Calculated properties

compound & symmetry & case & method & d_max from N to its first coordination shell [Å] & strain along the (100) plane normal [%] \\
\hline
yttrium scandium indium nitride (YSc4InN6) & Cm & -1% (100) biaxial strain & DFT (r2SCAN) & 2.438 & 0.717 \\